Hf2N2Se (P63/mmc) was studied in r²SCAN, where its energy above hull equals 0.0 meV/atom, its cohesive energy equals 6.86 eV/atom, its density equals 10.32 g/cm³ and its formation energy with spin-orbit coupling equals -1.889 eV/atom.

Mg2NbN3 (C2/c) was studied in r²SCAN, where its energy above hull equals 0.0 meV/atom, its cohesive energy equals 5.28 eV/atom and its density equals 4.14 g/cm³.

Within r²SCAN, Ga2MoO4(SeO3)2 (Pnma) is found to have an energy above hull of 0.0 meV/atom, a cohesive energy of 4.55 eV/atom and a density of 4.60 g/cm³.

Within r2SCAN+U+rVV10, K4W2OCl10 (I4/mmm) is found to have an energy above hull of 0.0 meV/atom and a density of 3.40 g/cm³.